Calculated properties

Se-site Te in Mg1 Se2 Zn1 [P-4m2] (an ordered alloy) was studied in r2SCAN+rVV10, where its net atomic charge of Te from Bader analysis, defect charge state 0 equals -1.10 e.